First-principles data

1. amorphous SiO2 with 4.1 OH/nm², reaction O-H* + Ru(tmm)(CO)3 → O-Ru(CO)3(tmm·H)* (Ru(tmm)(CO)3 = tricarbonyl(trimethylenemethane)ruthenium) at a full inhibitor layer of butyl(dimethylamino)dimethylsilane (bound by SiMe2(nBu)(NMe2) + H* → SiC6H15* + C2H7N; 2.1 per nm²), less one molecule per cell,, 1.45 nm² periodic slab, gas held at 10 Pa: transition-state theory on rev-vdW-DF2//r2SCAN+rVV10 (remark: not checked against measurements; from a constrained structure, not a true saddle; one patch of a glass that a learned potential made; the slab has a lower form; with estimated vibrations) Arrhenius activation energy E_a with the adsorbed state as initial state, T = 250 °C 1.17 eV, log10 of the rate constant from the adsorbed state in s⁻¹ at 250 °C 0.7, log10 of the rate constant of the reverse reaction in s⁻¹ at 250 °C 2.7, log10 of the gross forward rate per site in s⁻¹ at 250 °C, not corrected for the reverse reaction -8.3